TASK run on interstitial H atom near the interface of Al2O3 with Al0.25Ga0.75N(0001), a-Al2O3/Al0.25Ga0.75N(0001) (Ga face) interface 1, 5.0 Å into the a-Al2O3, 1 O bonded at q = +1, 2 Al bonded at q = -1 (remark: one site in one model; shallow levels aren't counted; its depth differs with its charge) finished: equilibrium charge state with EF = E_VBM of Al0.25Ga0.75N = 1 e, equilibrium charge state with EF at the conduction band edge of Al0.25Ga0.75N = -1 e
HSE run on 2Ga+1Al-backed N dangling-bond trap near Si3N4 on polar-face Al0.25Ga0.75N, 1.1 Å from the Si3N4/N-face Al0.25Ga0.75N(000-1) interface (interface 2), on the Al0.25Ga0.75N side (remark: one site in one model; shallow levels aren't counted) finished: equilibrium charge state with EF = E_VBM of Al0.25Ga0.75N = 0.00 e, equilibrium charge state with EF at the conduction band edge of Al0.25Ga0.75N = -1 e